* Fr₂GdF₆ (#189): r²SCAN Gd atomic magnetic moment μ(Gd) 6.86 μ_B
* C₁₆H₂₄CoN₂O₁₄S₂ (#2): r²SCAN+rVV10 Co atomic magnetic moment μ(Co) 2.60 μ_B
* YCoCuGe₂ (#119): r²SCAN Co atomic magnetic moment μ(Co) 1.49 μ_B, Cu atomic magnetic moment μ(Cu) 0.07 μ_B
* MnTi3O8 (P63mc): r²SCAN+U Mn atomic magnetic moment μ(Mn) 2.64 μ_B